First-principles data

Calculations on fluorite-type NiSi₂ with DFT (r2SCAN) yield a lowest Γ-point phonon frequency excluding acoustic modes (imaginary reported as negative) of 318.5 cm^-1.
With PET-OMat-S+D3(BJ) (machine-learned potential), we obtain for Sc₂Se₃ (No. 166) a lowest Γ-point phonon frequency excluding acoustic modes (imaginary reported as negative) of 66.23 cm^-1.
Calculations on RuCo₂PdSi₈ (No. 47) with DFT-PBEsol yield a lowest Γ-point phonon frequency excluding acoustic modes (imaginary reported as negative) of 84.42 cm^-1.
With PET-MAD-S 1.6 (machine-learned potential), we obtain for Ge3Si (C2/m) a lowest Γ-point phonon frequency excluding acoustic modes (imaginary reported as negative) of 67.53 cm^-1.